With r2SCAN meta-GGA, we obtain for the O 1s core level of rhombohedral LaAlO3 [R-3c] (reference: IrO2, in space group 136) a binding energy from the valence band top of 528.05 eV, a binding energy shift of -1.95 eV, an initial state part of the shift of -3.80 eV and a screening part of the shift of 1.85 eV.